Computed values

When random vacancies on the Re sublattice of Al6Re (space group Cmcm) (Re-site fraction 43%, overall site fraction 6.1/100) is calculated with GGA-PBEsol (remark: the perfect host distorts too), the theoretical density is 4.07 g/cc and the (V − V_perfect)/V_perfect at equal number of lattice sites (uncertainty ≥ 0.5 pp) is -2.5 %. When an inhibitor layer of bis(dimethylamino)dimethylsilane (bound by SiMe2(NMe2)2 + H* → SiC4H12N* + C2H7N) on amorphous TiO2 with 4.1 OH per nm² (1.46 nm² cell) is calculated with rev-vdW-DF2//r²SCAN+rVV10 (remark: r2SCAN+rVV10 missed its lab check on layers' densities and losses; one patch of a glass that a learned potential made), the saturation coverage, until sites run out or further molecules gain over 0.6 eV less than the first is 2.0 molecules per nm². When a free-standing (-201) nanosheet of β-Ga2O3 (C2/m) containing 8 layers of cations (Miller indices referred to a 12.2 × 3.0 × 5.8 Å cell, clean surface) is calculated with r²SCAN+rVV10 (remark: not checked against measurements), the surface stress f along the 3.04 Å cell axis (f > 0 for tension) is -2.67 N/m, the τ_⊥ (surface stress normal to the 3.04 Å cell edge, tension positive) is -2.24 N/m and the unsigned shear surface stress along the cell's 3.04 Å side is 0.01 N/m. When V_O defect in the interface region of a-HfO2 on a-InGa3Zn2O8 (layer: amorphous InGa3Zn2O8, distance from interface 2: 2.6 Å, bonded atoms: 1 Ga + 1 In + 1 Zn) is calculated with HISS (remark: one site in one model; the glass itself may hold the carrier; not converged with the cell's size; a lower structure may be missing; the same calculation in HSE06 missed its lab check), the thermodynamic charge-state transition energy (+2/0) measured from the valence band top of amorphous InGa3Zn2O8 is 3.70 eV.